Formula & Symmetry & System & Functional & Result \\
\hline
orthorhombic TiIr & Cmmm, orthorhombic & - & r2SCAN meta-GGA & E$_{form}$ -0.96 eV/atom \\
monoclinic TiNi$_{3}$Pt & Cm, monoclinic & - & EAM (force field) & mean atomic volume 12.6 Å³ per atom \\
hexagonal Zr$_{6}$ZnP$_{2}$ & P$\bar{6}$2m, hexagonal & - & MS2 & DOS within ~0.2 eV of E$_{F}$ 0.790 states/eV per atom \\
orthorhombic MgSc$_{2}$O$_{4}$ & Cmcm, orthorhombic & - & r2SCAN meta-GGA & CBM effective mass 1.13 m₀ \\
rhombohedral HgSiF$_{6}$ & R$\bar{3}$, rhombohedral & - & DFT-LDA & mean electronic dielectric constant ε$_{∞}$ 2.559; zero-frequency electronic refractive index (directional average) 1.600; birefringence n$_{∥}$ − n$_{⊥}$ relative to the optic axis 0.019 \\
cubic Ca$_{2}$AuP & Fm$\bar{3}$m, cubic & - & PET-MAD-S 1.6 (machine-learned potential) & speed of sound (longitudinal, polycrystalline) 4.078 km/s; S-wave velocity of the polycrystalline material 2.323 km/s; Debye temperature Θ$_{D}$ from the average sound velocity 272.1 K \\
MnFeZnAl3 & I4/mmm & on the lattice of MnFeAgAl3 & DFT (PBEsol) & magnetic moment 0.41 Bohr magnetons per atom \\
Sn5GeSi4C2 & Cm & +1% biaxial strain in the (001) plane & PET-MAD-S 1.6 (machine-learned potential) & mean atomic volume 22.1 Å³ per atom \\
rhombohedral NiO & R$\bar{3}$m, rhombohedral & -2.25% axial strain along [11$\bar{2}$0] at fixed cross-section & PBEsol+DMFT & highest long-lived on-site d-electron moment in the paramagnetic (PM) phase 1.872 Bohr magnetons; maximum instantaneous local moment of a d shell 1.904 Bohr magnetons \\
rhombohedral Al$_{3}$ScO$_{6}$ & R$\bar{3}$, rhombohedral & - & G0W0+BSE & binding energy E$_{b}$ of the lowest-energy direct exciton 0.969 eV; lowest dipole-allowed exciton energy 6.384 eV; refractive index at 589 nm including excitonic effects 1.825 \\
hexagonal Zr$_{3}$PtRh$_{2}$Zn$_{3}$ & P$\bar{6}$2m, hexagonal & - & TM & E$_{form}$ -0.66 eV/atom \\
Sc4Au6CuPd & I4mm & - & DFT (PBEsol) & mean atomic volume 17.3 Å³ per atom \\
monoclinic ordered In$_{0.5}$Ga$_{0.5}$As$_{0.25}$Sb$_{0.5}$P$_{0.25}$ & Pm, monoclinic & - & PET-OMat-S (machine-learned potential) & E$_{form}$ -0.16 eV/atom \\
orthorhombic Ca$_{2}$VO$_{3}$ & Immm, orthorhombic & ε_[010] = +0.8%, uniaxial & HLE16 & magnetic moment 0.00 Bohr magnetons per atom \\
rhombohedral ZnB2GeO6 & R-3, rhombohedral & - & B1WC & theoretical band gap 5.73 eV \\
cubic Ba$_{2}$AsTaO$_{6}$ & Fm$\bar{3}$m, cubic & - & MACE-MPA-0 (machine-learned potential) & E$_{form}$ -2.61 eV/atom \\